First-principles data

crystal, symmetry, method, lowest zone-centre optic mode frequency (negative when imaginary) [cm-1]
Y₂SSe₂, "R3̄m, no. 166", rVV10, 53.65